formula; space group; case; functional; V/N [A^3/atom]
AlIn3SbP2As; Ima2; +1% (001) biaxial strain; DFT-HSE06; 27.3